First-principles data

Within r2SCAN, a Ga atom (bonded to 4 O; 2.98 Å from the defect) at interstitial H (charge +1; as a hydroxyl; nearest metals Ga at 2.5 Å, Zn at 2.7 Å, In at 2.9 Å, Ga at 3.0 Å and In at 3.0 Å) in low-density a-InGaZnO$_{4}$ model with ρ = 5.24 g·cm⁻³ (remark: such values missed their lab check; a learned potential made the glass) is found to have a NQCC C_Q for Ga-71 of -21.9 MHz and an EFG asymmetry parameter η of 0.61.